Calculations on Ba4SeTe3 (space group Pmmm) with evGW@r2SCAN yield a calculated max. energy gap near E_F of 2.814 eV and a calculated highest occupied to lowest unoccupied eigenvalue gap of 2.814 eV.
Calculations on the point defect Pd(Al) in AlCo2Si2 (space group P-3m1) (substitution level 1/6) with MACE-MPA-0 (machine-learned potential) yield a ΔE_sub of 1.16 eV.
With WC, we obtain for MgZr3 (space group Fmmm) a DOS within ~0.4 eV of E_F of 1.019 states/eV per atom.
With MACE-MPA-0 (machine-learned potential), we obtain for the neutral point defect V(Ga) in AsGaInN (space group Pmm2) (relative to the pure elements, supercell of 32 atoms) (remark: doubtful: it relaxed to a cell whose proportions differ from the given one's by over 8%) a defect formation enthalpy ΔH_f of 1.89 eV.
With rev-vdW-DF2, we obtain for the CaInPt2(10-10) surface (space group P63/mmc) (d_slab = 3.9 Å) a vacuum work function of 3.70 eV.
With optB88-vdW, we obtain for GeTaY (space group I4/mmm) a DOS within ~0.4 eV of E_F of 0.888 states/eV per atom.
Calculations on the neutral point defect V(N) (site 1 of 7) in InN7Sc4Y2 (space group Imm2) (28-atom simulation cell) with mBEEF yield a calculated max. energy gap near E_F of 0.512 eV and a calculated highest occupied to lowest unoccupied eigenvalue gap of 0.000 eV.
Calculations on the point defect Cu(Ge) (next to 1 S and 5 Te) in Ge6SSeTe4 (space group Pm) (substitution level 1/24) with DFT-PBEsol yield a ΔE_sub of 0.40 eV.
Calculations on the Co4P2Zr(001) surface (space group P42/mnm) (d_slab = 7.0 Å) with DFT-HSE06 yield a magnetization M of 0.88 Bohr magnetons per atom.
Calculations on C2Sc5Y (space group C2/m) with r2SCAN-L yield a DOS within ~0.4 eV of E_F of 1.036 states/eV per atom.
With SevenNet-l3i5 (machine-learned potential), we obtain for BaFeMoP2 (space group I-4m2) (remark: without LO-TO splitting) a highest phonon wavenumber at q = 0 (without LO–TO splitting) of 398 cm⁻¹.
Calculations on the neutral point defect V(Bi) (5-fold site) in Ba2Bi5Ge (space group I4mm) (relative to the pure elements, supercell of 32 atoms) with MACE-MPA-0 (machine-learned potential) yield a defect formation enthalpy ΔH_f of 0.55 eV.
Calculations on Ca2MgNi2 (space group Immm) with WC yield a DOS within ~0.2 eV of E_F of 0.491 states/eV per atom.
Calculations on CsN4NbRbV (space group F-43m) with DFT (LDA) yield a cell volume per atom of 18.8 Å^3/atom.
Calculations on BaH4NiSr (space group Cmcm) with DFT-HSE06 yield an E_mix (ref. Sr2NiH4 and Ba2NiH4, both I4/mmm) of 7.739 meV/atom.
With DFT-HSE06, we obtain for a slab model of the (110) surface of lead hexafluorozirconate (PbZrF6) (about 9 Å thick, with bromine in place of the outermost fluorine) an IP of 7.91 eV.
With r2SCAN+rVV10, we obtain for Hf2S5Se2Ta2Te (space group Cm) a DOS within ~0.4 eV of E_F of 0.373 states/eV per atom and an E_mix (ref. HfTaSeTe3 and HfTaSeS3, both Pm) of 15.57 meV/atom.
Calculations on the point defect Mn(Cu) in Al6CuIr (space group P4/mmm) (substitution level 1/4) with DFT-r2SCAN (remark: doubtful) yield a net μ_spin per cell of 2.628 Bohr magnetons.
Calculations on the (101) surface of CrIr (space group P4/mmm) (10.7 Å film) with vdW-DF (remark: doubtful) yield a calculated energy band gap of 0.00 eV.
With DFT-HSE06, we obtain for AgLa2Pt3Si4 (space group P-4m2) a DOS within ~0.4 eV of E_F of 0.348 states/eV per atom, a VRH shear modulus G of 69.96 GPa, an isotropic Young's modulus in the Voigt–Reuss–Hill (VRH) scheme of 180.4 GPa, an elastic stiffness c11 of 242.1 GPa, an elastic stiffness c12 of 75.00 GPa and an elastic stiffness c13 of 106.7 GPa.
Calculations on the MnRh3Zr4(110) surface (space group P4/mmm) (d_slab = 4.6 Å) with DFT-r2SCAN yield a surface formation energy of 1.72 J/m^2.
With rVV10, we obtain for a sheet of HfTeSe4 (space group P2/m) (3 layers) (remark: doubtful) a reciprocal of the direction-averaged inverse hole effective mass of 0.314 m_0.
With DFT-r2SCAN, we obtain for As substituting for Bi in hexagonal K3Bi (space group P63/mmc) (1 in 6) a lattice parameter a of 6.116 Å, a cell length c of 10.85 Å, an average of the 11 shortest interatomic distances from the doping site of 3.723 Å and an atomic volume change ΔΩ/Ω_0 of -2.875 %.
Calculations on the BiGePd(100) surface (space group C2/m) (d_slab = 17.5 Å) with DFT-r2SCAN yield a vacuum work function of 4.24 eV.
Calculations on the Pd7Sc3(100) surface (space group C2/m) (d_slab = 7.0 Å) with WC yield a calculated energy band gap of 0.00 eV.
Calculations on Ag4As3SbSe8 (space group R-3m) with r2SCAN+D3(BJ) yield a DOS within ~0.4 eV of E_F of 0.137 states/eV per atom.
With DFT (LDA), we obtain for Bi4CdMg3Na2Rb2 (space group Fmm2) (remark: doubtful: it includes the strain energy of another functional's geometry) an E_mix (ref. RbNaMg2Bi2 and RbNaCd2Bi2, both P4mm) of -4.693 meV/atom.
With DFT-HSE06, we obtain for Ge3Si (space group C2) a calculated max. energy gap near E_F of 1.183 eV and a calculated highest occupied to lowest unoccupied eigenvalue gap of 1.183 eV.
With rev-vdW-DF2, we obtain for a neutral Se vacancy (site 3 of 4) in Sn2PtS2Se4 (space group P3m1) (63-atom cell) a calculated highest occupied to lowest unoccupied eigenvalue gap of 0.124 eV.
With DFT-HSE06, we obtain for the point defect Bi(Ge) in Ga2Ge2O7 (space group P21/c) (substitution level 1/8) a calculated max. energy gap near E_F of 1.623 eV, a calculated highest occupied to lowest unoccupied eigenvalue gap of 1.477 eV, a net μ_spin per cell of 1 Bohr magnetons and a largest on-site spin moment of 0.264 Bohr magnetons.
With DFT-HSE06, we obtain for the point defect Li(Pt) in L1₂-ordered AgPt3 (x_Li = 8.33%) a DOS within ~0.4 eV of E_F of 0.580 states/eV per atom.
Calculations on the neutral point defect V(Li) in lithium strontium orthosilicate (Li2SrSiO4) (space group I-42m) (32-atom simulation cell) with r2SCAN-L yield a net μ_spin per cell of 1 Bohr magnetons and a largest on-site spin moment of 0.103 Bohr magnetons.